| Crystal | Space group | System | Method | Remark | Result |
|---|---|---|---|---|---|
| Ti4TaRu | C2/m | (110) surface, 11.6 Å film | DFT (LDA) | - | density of states within about 0.2 eV of the Fermi level 1.333 states/eV per atom |
| In3AsS2 | Immm, No. 71 | (010) surface plane, 11.1 Å thick | TASK | doubtful | density of states within about 0.2 eV of the Fermi level 0.162 states/eV per atom |
| Ga2AlPAs2 | Imm2, No. 44 | - | DFT-HSE06 | - | theoretical smallest direct gap 2.223 eV |
| half-Heusler TiPtGe | - | point defect Sc_{Pt}, 1 out of 8 | DFT-r2SCAN | - | substitution energy 5.21 eV |